Relaxed structures from a DFT study of the reaction Ge2H6(g) → GeH3* + GeH3* (dissociative adsorption; GeH3 goes to the Ge atom and GeH3 to the Sn atom) at neighbouring atoms of two dimers in one row (bare Ge and bare Sn) on otherwise H-covered Ge(001)-2×1

They can include metastable forms and reference structures, such as a clean host or a free molecule. Learned potentials proposed many of the starting structures, and made any amorphous part.

A slab (Ge113H52Sn), relaxed in r2SCAN+rVV10 with the first 64 atoms held:
166
Lattice="16.001 0 0 0 16.001 0 0 0 27.5" pbc="T T F"
H 2 0.829 6
H 6 0.829 6
H 10.001 0.829 6
H 14.001 0.829 6
H 2 3.171 6
H 6 3.171 6
H 10.001 3.171 6
H 14.001 3.171 6
H 2 4.829 6
H 6 4.829 6
H 10.001 4.829 6
H 14.001 4.829 6
H 2 7.171 6
H 6 7.171 6
H 10.001 7.171 6
H 14.001 7.171 6
H 2 8.83 6
H 6 8.83 6
H 10.001 8.83 6
H 14.001 8.83 6
H 2 11.172 6
H 6 11.172 6
H 10.001 11.172 6
H 14.001 11.172 6
H 2 12.83 6
H 6 12.83 6
H 10.001 12.83 6
H 14.001 12.83 6
H 2 15.172 6
H 6 15.172 6
H 10.001 15.172 6
H 14.001 15.172 6
Ge 2 2 7
Ge 6 2 7
Ge 10.001 2 7
Ge 14.001 2 7
Ge 2 6 7
Ge 6 6 7
Ge 10.001 6 7
Ge 14.001 6 7
Ge 2 10.001 7
Ge 6 10.001 7
Ge 10.001 10.001 7
Ge 14.001 10.001 7
Ge 2 14.001 7
Ge 6 14.001 7
Ge 10.001 14.001 7
Ge 14.001 14.001 7
Ge 0 2 8.414
Ge 4 2 8.414
Ge 8.001 2 8.414
Ge 12.001 2 8.414
Ge 0 6 8.414
Ge 4 6 8.414
Ge 8.001 6 8.414
Ge 12.001 6 8.414
Ge 0 10.001 8.414
Ge 4 10.001 8.414
Ge 8.001 10.001 8.414
Ge 12.001 10.001 8.414
Ge 0 14.001 8.414
Ge 4 14.001 8.414
Ge 8.001 14.001 8.414
Ge 12.001 14.001 8.414
Ge 4.037 0 9.824
Ge 7.975 -0.001 9.829
Ge 15.97 0 9.82
Ge 4.024 3.999 9.817
Ge 7.963 4.001 9.819
Ge 12.033 4.002 9.82
Ge 15.97 4 9.819
Ge 4.031 7.999 9.82
Ge 7.974 8.002 9.826
Ge 12.034 8.001 9.823
Ge 15.973 8 9.82
Ge 4.034 12.003 9.822
Ge 7.965 12 9.827
Ge 12.03 11.999 9.827
Ge 15.969 12.002 9.822
Ge 12.024 15.998 9.828
Ge 1.998 3.996 11.149
Ge 9.996 3.99 11.142
Ge 2.002 8.001 11.15
Ge 2.001 12.003 11.145
Ge 2.001 15.996 11.145
Ge 10.006 8.025 11.161
Ge 9.995 12.019 11.158
Ge 9.999 15.974 11.173
Ge 5.989 3.987 11.31
Ge 14.003 3.993 11.315
Ge 6 8.005 11.315
Ge 14.006 8.006 11.314
Ge 5.995 12.016 11.325
Ge 14.003 12.009 11.32
Ge 6.004 15.991 11.325
Ge 14.001 15.994 11.313
Ge 1.998 1.994 12.509
Ge 10.002 1.995 12.508
Ge 1.998 5.997 12.51
Ge 10.014 6.006 12.502
Ge 2.004 10.003 12.51
Ge 10.022 10.024 12.545
Ge 2.003 13.999 12.513
Ge 9.981 13.982 12.569
Ge 6 1.998 12.78
Ge 14 1.992 12.773
Ge 5.971 5.991 12.759
Ge 14.013 5.999 12.763
Ge 6.006 10.002 12.769
Ge 14.009 10.005 12.774
Ge 6.037 14.008 12.809
Ge 13.989 14.005 12.788
Ge 0.113 1.989 14.064
Ge 3.88 1.99 14.068
Ge 8.121 1.991 14.065
Ge 11.887 1.982 14.064
Ge 8.084 5.927 14.05
Ge 0.115 5.997 14.067
Ge 3.873 5.99 14.081
Ge 11.904 5.984 14.06
Ge 0.12 10.008 14.064
Ge 3.891 10.007 14.064
Ge 11.918 10.08 14.096
Ge 8.093 10.188 14.087
Ge 0.115 13.998 14.065
Ge 3.895 14 14.062
Ge 11.887 13.969 14.099
Ge 8.119 13.918 14.16
Ge 8.831 8.05 14.97
Ge 0.734 3.991 15.323
Ge 3.226 3.983 15.329
Ge 8.787 3.971 15.333
Ge 11.277 3.989 15.325
Ge 0.742 8.003 15.321
Ge 3.236 8.006 15.316
Ge 11.324 8.021 15.282
Ge 0.757 12.003 15.331
Ge 3.254 12.005 15.329
Ge 0.751 15.995 15.33
Ge 3.246 15.992 15.33
Ge 8.739 15.99 15.312
Ge 11.239 15.99 15.327
Ge 11.284 12.018 15.456
Sn 8.579 12.008 16.028
H 5.837 5.584 16.608
H 12.178 12.004 16.717
H 0.214 -0.001 16.772
H 3.782 0.001 16.773
H 8.233 0.049 16.766
H 11.776 0.025 16.77
H 0.203 3.996 16.768
H 3.74 3.974 16.781
H 8.247 4.004 16.773
H 11.799 4.007 16.773
H 0.221 7.999 16.769
H 3.75 8.007 16.771
H 11.641 7.982 16.787
H 8.368 8.079 16.817
H 0.222 11.996 16.773
H 3.792 11.996 16.771
H 6.235 9.331 16.877
Ge 7.056 8.346 17.697
Ge 6.059 6.181 17.99
H 4.732 6.335 18.717
H 7.005 5.308 18.8
H 7.609 9.007 18.953

A slab (Ge113H52Sn), relaxed in r2SCAN+rVV10 with the first 64 atoms held:
166
Lattice="16.001 0 0 0 16.001 0 0 0 27.5" pbc="T T F"
H 2 0.829 6
H 6 0.829 6
H 10.001 0.829 6
H 14.001 0.829 6
H 2 3.171 6
H 6 3.171 6
H 10.001 3.171 6
H 14.001 3.171 6
H 2 4.829 6
H 6 4.829 6
H 10.001 4.829 6
H 14.001 4.829 6
H 2 7.171 6
H 6 7.171 6
H 10.001 7.171 6
H 14.001 7.171 6
H 2 8.83 6
H 6 8.83 6
H 10.001 8.83 6
H 14.001 8.83 6
H 2 11.172 6
H 6 11.172 6
H 10.001 11.172 6
H 14.001 11.172 6
H 2 12.83 6
H 6 12.83 6
H 10.001 12.83 6
H 14.001 12.83 6
H 2 15.172 6
H 6 15.172 6
H 10.001 15.172 6
H 14.001 15.172 6
Ge 2 2 7
Ge 6 2 7
Ge 10.001 2 7
Ge 14.001 2 7
Ge 2 6 7
Ge 6 6 7
Ge 10.001 6 7
Ge 14.001 6 7
Ge 2 10.001 7
Ge 6 10.001 7
Ge 10.001 10.001 7
Ge 14.001 10.001 7
Ge 2 14.001 7
Ge 6 14.001 7
Ge 10.001 14.001 7
Ge 14.001 14.001 7
Ge 0 2 8.414
Ge 4 2 8.414
Ge 8.001 2 8.414
Ge 12.001 2 8.414
Ge 0 6 8.414
Ge 4 6 8.414
Ge 8.001 6 8.414
Ge 12.001 6 8.414
Ge 0 10.001 8.414
Ge 4 10.001 8.414
Ge 8.001 10.001 8.414
Ge 12.001 10.001 8.414
Ge 0 14.001 8.414
Ge 4 14.001 8.414
Ge 8.001 14.001 8.414
Ge 12.001 14.001 8.414
Ge 4.037 0 9.824
Ge 7.975 -0.001 9.829
Ge 15.97 0 9.82
Ge 4.024 3.999 9.816
Ge 7.963 4.001 9.819
Ge 12.034 4.002 9.82
Ge 15.97 4 9.819
Ge 4.031 7.999 9.819
Ge 7.974 8.002 9.826
Ge 12.034 8.002 9.823
Ge 15.973 8 9.819
Ge 4.033 12.003 9.821
Ge 7.965 12 9.827
Ge 12.028 12 9.828
Ge 15.968 12.002 9.822
Ge 12.024 15.998 9.828
Ge 1.998 3.996 11.148
Ge 9.996 3.99 11.141
Ge 2.002 8.001 11.15
Ge 2.001 12.003 11.144
Ge 2.001 15.996 11.144
Ge 10.006 8.026 11.16
Ge 9.995 12.019 11.159
Ge 9.999 15.974 11.173
Ge 5.989 3.988 11.31
Ge 14.004 3.993 11.314
Ge 6 8.006 11.314
Ge 14.006 8.006 11.314
Ge 5.995 12.018 11.324
Ge 14.003 12.009 11.32
Ge 6.004 15.991 11.325
Ge 14.001 15.994 11.313
Ge 1.999 1.994 12.508
Ge 10.003 1.995 12.508
Ge 1.999 5.997 12.509
Ge 10.015 6.006 12.5
Ge 2.004 10.004 12.508
Ge 10.019 10.024 12.546
Ge 2.003 14 12.513
Ge 9.981 13.983 12.57
Ge 6 1.998 12.779
Ge 14.001 1.992 12.773
Ge 5.971 5.992 12.758
Ge 14.015 5.999 12.763
Ge 6.005 10.003 12.767
Ge 14.009 10.005 12.774
Ge 6.037 14.009 12.809
Ge 13.989 14.005 12.788
Ge 8.085 5.927 14.047
Ge 0.113 1.99 14.064
Ge 3.88 1.99 14.067
Ge 8.121 1.992 14.064
Ge 11.888 1.982 14.064
Ge 0.117 5.998 14.067
Ge 3.873 5.99 14.08
Ge 11.906 5.985 14.058
Ge 0.121 10.008 14.065
Ge 3.891 10.008 14.061
Ge 11.918 10.081 14.095
Ge 8.089 10.191 14.09
Ge 0.115 13.999 14.065
Ge 3.895 14.001 14.061
Ge 11.887 13.97 14.099
Ge 8.119 13.921 14.16
Ge 8.832 8.051 14.964
Ge 0.735 3.992 15.323
Ge 3.227 3.983 15.329
Ge 8.789 3.972 15.331
Ge 11.279 3.99 15.324
Ge 0.745 8.004 15.322
Ge 3.24 8.008 15.315
Ge 11.325 8.021 15.279
Ge 0.757 12.003 15.33
Ge 3.254 12.005 15.327
Ge 0.752 15.995 15.33
Ge 3.247 15.992 15.33
Ge 8.739 15.992 15.312
Ge 11.239 15.991 15.328
Ge 11.285 12.019 15.456
Sn 8.58 12.011 16.029
H 5.832 5.6 16.581
H 12.178 12.004 16.718
H 0.214 0 16.772
H 3.783 0.002 16.772
H 11.776 0.027 16.771
H 8.231 0.054 16.766
H 0.204 3.995 16.768
H 3.743 3.973 16.78
H 8.249 4.006 16.771
H 11.8 4.008 16.772
H 0.224 7.999 16.77
H 3.76 8.01 16.768
H 11.638 7.982 16.785
H 8.38 8.055 16.815
H 0.223 11.996 16.773
H 3.793 11.995 16.769
H 6.278 9.345 16.993
Ge 7.1 8.308 17.744
Ge 6.054 6.158 17.978
H 4.724 6.334 18.696
H 6.967 5.243 18.779
H 7.704 8.905 19.009

A slab (Ge113H52Sn), relaxed in r2SCAN+rVV10 with the first 64 atoms held:
166
Lattice="16.001 0 0 0 16.001 0 0 0 27.5" pbc="T T F"
H 2 0.829 6
H 6 0.829 6
H 10.001 0.829 6
H 14.001 0.829 6
H 2 3.171 6
H 6 3.171 6
H 10.001 3.171 6
H 14.001 3.171 6
H 2 4.829 6
H 6 4.829 6
H 10.001 4.829 6
H 14.001 4.829 6
H 2 7.171 6
H 6 7.171 6
H 10.001 7.171 6
H 14.001 7.171 6
H 2 8.83 6
H 6 8.83 6
H 10.001 8.83 6
H 14.001 8.83 6
H 2 11.172 6
H 6 11.172 6
H 10.001 11.172 6
H 14.001 11.172 6
H 2 12.83 6
H 6 12.83 6
H 10.001 12.83 6
H 14.001 12.83 6
H 2 15.172 6
H 6 15.172 6
H 10.001 15.172 6
H 14.001 15.172 6
Ge 2 2 7
Ge 6 2 7
Ge 10.001 2 7
Ge 14.001 2 7
Ge 2 6 7
Ge 6 6 7
Ge 10.001 6 7
Ge 14.001 6 7
Ge 2 10.001 7
Ge 6 10.001 7
Ge 10.001 10.001 7
Ge 14.001 10.001 7
Ge 2 14.001 7
Ge 6 14.001 7
Ge 10.001 14.001 7
Ge 14.001 14.001 7
Ge 0 2 8.414
Ge 4 2 8.414
Ge 8.001 2 8.414
Ge 12.001 2 8.414
Ge 0 6 8.414
Ge 4 6 8.414
Ge 8.001 6 8.414
Ge 12.001 6 8.414
Ge 0 10.001 8.414
Ge 4 10.001 8.414
Ge 8.001 10.001 8.414
Ge 12.001 10.001 8.414
Ge 0 14.001 8.414
Ge 4 14.001 8.414
Ge 8.001 14.001 8.414
Ge 12.001 14.001 8.414
Ge 4.035 0 9.823
Ge 7.975 -0.001 9.829
Ge 15.969 0.001 9.821
Ge 4.023 3.998 9.814
Ge 7.964 4 9.817
Ge 12.037 4.001 9.818
Ge 15.97 3.999 9.819
Ge 4.03 8 9.818
Ge 7.975 8.003 9.825
Ge 12.035 8.003 9.824
Ge 15.972 8.001 9.82
Ge 4.033 12.003 9.822
Ge 7.965 12 9.828
Ge 12.027 11.999 9.829
Ge 15.967 12.002 9.823
Ge 12.025 15.999 9.829
Ge 1.998 3.997 11.149
Ge 9.999 3.985 11.135
Ge 2.001 8.003 11.149
Ge 2 12.004 11.145
Ge 2.001 15.998 11.146
Ge 10.006 8.028 11.162
Ge 9.994 12.014 11.162
Ge 10 15.975 11.172
Ge 5.988 3.984 11.304
Ge 14.005 3.993 11.317
Ge 6 8.009 11.31
Ge 14.006 8.006 11.318
Ge 5.994 12.016 11.324
Ge 14.002 12.008 11.323
Ge 6.003 15.992 11.321
Ge 14.001 15.997 11.317
Ge 2 1.996 12.511
Ge 10.002 1.995 12.51
Ge 1.999 6 12.507
Ge 10.022 6 12.488
Ge 2.003 10.004 12.51
Ge 2.002 14.001 12.513
Ge 10.015 10.022 12.557
Ge 9.983 13.982 12.567
Ge 5.966 5.991 12.743
Ge 6 1.997 12.777
Ge 14.002 1.996 12.78
Ge 14.018 5.998 12.767
Ge 6.002 10.003 12.771
Ge 14.007 10.005 12.781
Ge 6.032 14.01 12.803
Ge 13.989 14.006 12.79
Ge 8.083 5.915 14.016
Ge 0.118 1.996 14.07
Ge 3.884 1.994 14.069
Ge 8.118 1.994 14.065
Ge 11.884 1.985 14.069
Ge 0.123 6 14.073
Ge 3.877 5.996 14.071
Ge 11.904 5.981 14.058
Ge 0.123 10.006 14.068
Ge 3.889 10.007 14.063
Ge 11.914 10.075 14.106
Ge 8.082 10.181 14.105
Ge 8.114 13.927 14.147
Ge 0.116 14.001 14.066
Ge 3.894 14.002 14.06
Ge 11.886 13.969 14.101
Ge 8.817 8.027 14.954
Ge 0.753 3.996 15.33
Ge 3.248 3.994 15.329
Ge 8.773 3.98 15.331
Ge 11.265 3.992 15.328
Ge 0.756 8.004 15.327
Ge 3.252 8.006 15.322
Ge 11.306 8.011 15.279
Ge 0.759 12.005 15.331
Ge 3.256 12.006 15.327
Ge 0.755 15.997 15.331
Ge 3.25 15.995 15.329
Ge 8.735 15.991 15.309
Ge 11.235 15.99 15.328
Ge 11.277 12.019 15.459
Sn 8.57 12.033 16.019
H 12.164 12.008 16.727
H 0.219 -0.001 16.773
H 3.786 0.001 16.772
H 8.226 0.043 16.763
H 11.768 0.023 16.773
H 0.22 4 16.774
H 3.785 4.003 16.772
H 8.213 4.041 16.763
H 11.788 4.012 16.776
H 8.298 7.854 16.751
H 0.228 8 16.773
H 3.787 7.998 16.768
H 11.613 7.96 16.788
H 0.225 11.999 16.774
H 3.795 11.999 16.769
H 6.457 9.364 17.405
Ge 7.581 8.535 18.009
H 10.395 10.132 18.206
H 7.017 7.318 18.738
Ge 9.306 9.727 19.185
H 8.697 10.953 19.845
H 9.883 8.789 20.241
